First-principles data

As measured, unstrained Mg2SiO4 (forsterite, Pnma) has a band gap of 8.7 eV (300 K, normal-incidence specular reflectance).
Task: estimate the HSE06 hybrid DFT result for Mg2SiO4 (P-3m1) (+3.6% uniaxial strain along [11-20]).
Answer: computed smallest direct gap 6.546 eV

Q: What does HSE06 hybrid DFT give for SrPbS2 (R-3m)?
A: The computed smallest direct gap is 2.477 eV.

Q: What does HSE06 hybrid DFT give for CsRbLi2Te2 (P4mm)?
A: The computed smallest direct gap is 3.053 eV, the hole mass (harmonic mean over directions) is 0.742 m_e, the shear modulus (Hill average) is 9.84 GPa, the Young's modulus (Hill average) is 24.66 GPa, the elastic constant C11 is 34.23 GPa and the elastic constant C12 is 8.75 GPa.

Task: estimate the evGW@r2SCAN result for Li3SbSe3S (Cm).
Answer: computed smallest direct gap 3.833 eV

Task: estimate the HSE06 hybrid DFT result for Ba2SrO3 (Cmcm).
Answer: computed smallest direct gap 4.067 eV

Q: What does HSE06 hybrid DFT give for CaGeP2O8 (C2/m) (on the lattice of SrGeP2O8)?
A: The computed smallest direct gap is 6.337 eV.

Q: What does AK13 give for CsSrIrH6 (F-43m)?
A: The computed smallest direct gap is 4.553 eV.

Task: estimate the DD-RSH-CAM result for CaSnSeO6 (P312).
Answer: computed smallest direct gap 6.382 eV